Simulation summary

Task: estimate the r²SCAN result for C diffusion along the Σ13 (510)[001] symmetric tilt grain boundary in fcc Cu (remark: this method missed its lab check).
Answer: energy of the substitutional C above the most stable state of C there 0.70 eV and energy of the interstitial C above the most stable state of C there 0.00 eV